DFT results

Crystal	Space group	Method	Remark	Total magnetic moment per atom [μB per atom]
Bi₄Sn₃Ti₉Cs	P6̄m2, hexagonal	r2SCAN+rVV10	-	0.0
TaAlCaSrO₆	F4̄3m, cubic	r²SCAN	-	0.0
Al₄IrRh₃Ba	P4/nmm, tetragonal	r2SCAN+rVV10	-	0.0
GeSi7	Pmn21	HSE06	-	0.0
Cu₂Pt	P2/m, monoclinic	r²SCAN	-	0.0
Sc3Co11B4	P6/mmm	r²SCAN	the magnetic order is undecided	0.6
Si₂ON₂	Imm2, orthorhombic	r²SCAN	-	0.0
LaScB₂O₆	R3̄, rhombohedral	r²SCAN	-	0.0